DFT results

- largely disordered AuLa/a-HfSiO4 interface: r2SCAN meta-GGA (remark: a learned potential made the glass) work function of the separated electrode 2.579 eV, unrelaxed W_sep 2.806 J m-2
- tetragonal CdZnTe2 (001) [zincblende (100)]/tetragonal SrTiN2 (001): r2SCAN+rVV10 with HSE06 band edges VBO (film relative to the substrate) 0.30 eV, CBO (film relative to the substrate) -0.09 eV